Q: What does DFT (r2SCAN) give for near-interface B_Si in the Si4O5N2/Si(001) system (depth in Si = 1.1 Å, relative to interface 1) (remark: one site in one model; shallow levels aren't counted)?
A: The equilibrium trap charge state with E_F at E_v of Si is 1 e and the defect charge state with the Fermi level at the Si conduction band edge is -1 e.